Simulation summary

Calculations on the dissociation of CHFClI into CFClI and H in the gas phase with ωB97M-V//ωB97X-D3(BJ) (remark: not checked against measurements) yield an energy required to break the bond at T = 0 K of 4.06 eV.